DFT results

Calculations on a two-dimensional structure of TiZrSe4 with PBEsol yield an E_vac − EF of 5.4 eV.
With PET-MAD-S 1.6 (machine-learned potential), we obtain for Zn2HgCd3Te6 [P1] a volume of 33 Å^3/atom.
Calculations on the (010) surface of InGaAlAs3 [Imm2] (4.2 Å film) with PBE0@PBE yield a calculated electronic band gap of 2.7 eV.
Calculations on the Heusler Co2FeGe(110) surface [Fm-3m] (6.0 Å film) with PBEsol yield a spin polarisation in the vicinity of the Fermi level of -19.78 % and a largest on-site spin moment of 2.865 μB.
Calculations on ReTiSi [P-62m] with PBE yield a formation energy of -0.7 eV atom⁻¹.
Calculations on a two-dimensional structure of AsSbSTe2 [R3m] (3 layers) with PBE+D3 yield a calculated electronic band gap of 0.5 eV.
With MACE-MPA-0 (machine-learned potential), we obtain for a neutral W vacancy defect in Cr2WSi6 [C222] (36-atom cell, from the pure elements) a defect formation enthalpy ΔHf of 2.6 eV.
Calculations on the CrMoC2(10-10) surface [P-3m1] (7.3 Å film) with PBEsol (remark: doubtful) yield an E_vac − EF of 4.7 eV.
Calculations on a substitutional Sc impurity at the Y site (next to 4 Mg and 8 Y) in Y2Mg [R32] (1 in 16) with PBEsol yield an electronic density of states near the Fermi level (within about 0.4 eV) of 1.303 states/eV per atom.
Calculations on Hf substituting for Nb in TaNbC2 [P-6m2] (11.1% Hf) with PBE yield an electronic density of states near the Fermi level (within about 0.4 eV) of 0.743 states/eV per atom.
With PBEsol, we obtain for the FeO(101) surface [P4_2/mmc] (4.8 Å film) (remark: not the ground state) a mean nearest-neighbour (NN) spacing of 1.865 Å, a vertical distance between the film's topmost and bottommost nuclei of 3.757 Å and a closest atom–atom distance of 1.837 Å.
With r2SCAN, we obtain for a neutral Cd vacancy defect (site 3 of 3) in ZnCd5Se6 [R3] (24-atom cell, from the pure elements) (remark: doubtful: it includes the strain energy of another functional's geometry) a defect formation enthalpy ΔHf of 4.0 eV.
Calculations on the PtTe2(10-10) surface [P-3m1] (14.0 Å film) with AM05 yield an electronic density of states near the Fermi level (within about 0.2 eV) of 0.398 states/eV per atom.
With PET-OMat-S (machine-learned potential), we obtain for Sn2Hg2PbS5 [I4/mmm] a largest normal-mode wavenumber at the simulation cell's Brillouin-zone center of 230.3 1/cm.
With HSE06@PBE, we obtain for the PtRbCsCl6(110) surface [F-43m] (11.0 Å film) a CBM depth below vacuum of 4.6 eV.
With r2SCAN, we obtain for a neutral Fe-on-Ni antisite defect in Fe4NiCo3 [Im-3m] (32-atom cell) an electronic density of states near the Fermi level (within about 0.4 eV) of 0.540 states/eV per atom, a spin polarisation in the vicinity of the Fermi level of -52.42 %, a M_tot per cell of 74.87 μB and a largest on-site spin moment of 3.099 μB.
With r2SCAN, we obtain for a neutral H interstitial in TiTaMo2Si8 [C222] (24-atom cell, from the pure elements) a defect formation enthalpy ΔHf of 1.2 eV.
With PBE+D3(BJ), we obtain for a two-dimensional structure of In2SeS [R3m] (4 layers) a cleavage energy Ecl of 0.3 J/m².
With r2SCAN, we obtain for a neutral O vacancy defect (next to 1 Ga) in CuGaInO4 [R3m] (28-atom cell) (remark: doubtful) an electronic density of states near the Fermi level (within about 0.4 eV) of 0.249 states/eV per atom and a spin polarisation in the vicinity of the Fermi level of -75.26 %.
With PET-OMat-S (machine-learned potential), we obtain for half-Heusler ZrCoSb [F-43m] a volume of 19 Å^3/atom.
With PBEsol, we obtain for the Al3Ni3Zr2Hf(010) surface [Amm2] (11.8 Å film) an E_vac − EF of 3.8 eV.
With r2SCAN, we obtain for the (010) surface of InGaAlP3 [Imm2] (6.0 Å film) a CBM depth below vacuum of 4.8 eV.
With HSE03, we obtain for the In3AsSb2(100) surface [I-4m2] (4.6 Å film) a CBM depth below vacuum of 3.8 eV.
Calculations on the ilmenite-type MgGeO3(11-20) surface (5.0 Å film) with LDA yield an E_vac − E_VBM of 7.1 eV.